crystal & symmetry & case & theory & remark & result & measured \\
\hline
Fe-Zn compound FeZn2 & I4/mmm & 120° spiral magnetic order & LDA & - & total magnetic moment per atom 0.00 μ_B/atom & - \\
Al2TeS4 & C2/m & +3% shear strain between [010] and [100] & rMS-RPBEl & - & electron effective mass m* 0.48 m₀ & - \\
calcium copper arsenide CaCuAs & P-6m2 & - & PET-OMAD-S (machine-learned potential) & without LO-TO splitting & maximum zone-center phonon frequency (no LO-TO splitting) 239 cm⁻¹ & - \\
CoTeBr & P21/m & at the lattice parameters of CoTeI & HSE06 & - & calculated energy gap 1.44 eV & - \\
HgZn2P6F6 & C2/m & - & r2SCAN+rVV10 & - & formation enthalpy -1.30 eV per atom & - \\
manganese platinum silicide MnPtSi2 & P21 & - & MACE-MPA-0 (machine-learned potential) & - & formation enthalpy -0.48 eV per atom & - \\
alpha-B2O3 & P3121 & - & r²SCAN & - & unit-cell parameter a 4.346 Å; cell parameter along the c axis 8.355 Å; mass density 2.537 g/cm^3; avg. NN distance rNN 1.368 Å & a = 4.336, c = 8.34 Å, density = 2.56 g/cm³ (B2O3-I (hexagonal)) \\
Sb4TeSe3Cl4 & P3m1 & -2.4% biaxial strain in the (0001) plane & LDA & - & electron effective mass m* 0.19 m₀ & - \\
Au2AgK2FrP2 & C2/m & - & PET-MAD-S 1.6+D3(BJ) (machine-learned potential) & - & formation enthalpy -0.52 eV per atom & - \\
Gd2Pd6In & P-3m1 & -1.5% uniaxial strain along [0001] & HSE06 & doubtful & near-Fermi-level density of states (DOS, window half-width ≈ 0.2 eV) 0.279 states/eV per atom & - \\
Ti2CoCuAl4 & R-3m & -1% biaxial strain in the (11-20) plane & PBEsol & - & near-Fermi-level density of states (DOS, window half-width ≈ 0.2 eV) 0.807 states/eV per atom; ΔE vs. the undeformed cell 1.519 meV per atom; average in-plane stress (tensile positive) -1.831 GPa & - \\
Hf-Ir-Ga compound HfIrGa5 & P4/mmm & - & HSE06 & - & formation enthalpy -0.49 eV per atom & - \\
CdAu2SiSe2Te2 & Fmm2 & - & HSE06 & - & volume per atom 28.0 Å^3/atom & - \\
titanium vanadium molybdenum carbide Ti3VMoC5 & Cm & - & r²SCAN & - & formation enthalpy -0.78 eV per atom & - \\
barium tantalum oxide Ba2TaO4 & I4/mmm & uniaxial [001] strain of -1.6% & HSE12s & - & calculated energy gap 0.00 eV & - \\
Co-Au-Sn compound Co2AuSn & P4/mmm & - & PBEsol & - & formation enthalpy 0.08 eV per atom & - \\
fluorite-type Al2Au & - & (111)-plane biaxial strain: -1% & PBEsol & - & near-Fermi-level density of states (DOS, window half-width ≈ 0.2 eV) 0.301 states/eV per atom; mean carrier speed at the Fermi energy 10.84 10⁵ m/s; ΔE vs. the undeformed cell 1.992 meV per atom; average in-plane stress (tensile positive) -1.736 GPa & - \\
Sc4AsTeSeS & Imma & Imma chemical order, 50% hetero-pairs & LDA & - & volume per atom 19.5 Å^3/atom & - \\
Mn-Ni-Pt compound MnNi3Pt & I4mm & - & MACE-MPA-0 (machine-learned potential) & not the ground state & formation enthalpy -0.05 eV per atom & - \\
Pd2IrTi3Ge2Si & Amm2 & - & SevenNet-l3i5 (machine-learned potential) & - & B0 168 GPa & - \\
ordered Hf0.5Zr0.5CoPtZn & P-4m2 & - & HSE06 & - & total magnetic moment per atom 0.25 μ_B/atom & - \\
manganese cobalt boride Mn2Co21B6 & Fm-3m & (001)-plane biaxial strain: -0.75% & PBEsol & - & near-Fermi-level density of states (DOS, window half-width ≈ 0.4 eV) 1.219 states/eV per atom; spin polarization near the Fermi level -18.04 %; maximum local spin moment 2.271 μ_B; ΔE vs. the undeformed cell 1.323 meV per atom; average in-plane stress (tensile positive) -3.207 GPa & - \\
Na2BrI & P4/mmm & P2/m order with 67% unlike pairs & HSE06 & - & energy difference ΔE with respect to the R-3m ordered configuration 10.79 meV per atom & - \\
Cs2MgSnTe4 & I-42m & - & HSE06 & - & calculated lowest direct band-gap energy E_dir 2.293 eV; mh* (harmonic average over directions) 0.589 m₀ & - \\
ScRhCoSi2 & C2 & -1% uniaxial strain along [100] & PBEsol & - & calculated energy gap 0.00 eV & - \\
Ga4PAsSb2 & Cm & - & r²SCAN & doubtful: the k-mesh, or the interpolation on it, may be too coarse & near-Fermi-level density of states (DOS, window half-width ≈ 0.2 eV) 0.016 states/eV per atom & - \\
Mg-Ir-Li compound MgIrLi2 & I4/mmm & - & PBEsol & - & formation enthalpy -0.03 eV per atom & - \\
Cu-Ni compound CuNi & Pmma & - & EAM (force field) & - & B0 128 GPa & - \\
NdMgPO & R-3m & - & MACE-MPA-0 (machine-learned potential) & - & volume per atom 18.8 Å^3/atom & - \\
HfZrTi2V2Ru2 & P-4m2 & - & PBEsol & not the ground state & frequency of the lowest Γ-point optical mode (negative values denote imaginary frequencies) 100.8 cm⁻¹ & - \\
Mn3CoSn4 & P4/mmm & - & rev-vdW-DF2+SOC & - & total magnetic moment per atom 1.20 μ_B/atom & - \\
alpha-Bi & - & strained +2.25% in shear between [1-100] and [11-20] & r²SCAN & - & avg. NN distance rNN 3.070 Å; shortest Bi–neighbor distance in the first coordination shell 3.070 Å; longest center-to-vertex distance in the Bi coordination polyhedron 3.662 Å & - \\